Computed values

Rh (space group Fm$\bar{3}$m) (strained along the (110) plane normal, no lateral cell relaxation) was studied in DFT-r2SCAN (remark: not checked against measurements; run without spin, though a magnetic state lies lower at the highest stress; approximate; only a few wavevectors were tested), where its ideal strength (true stress, limited by phonon instability) equals 31.5 GPa and its tensile ε$_{eng}$ at instability onset equals 11.7 %.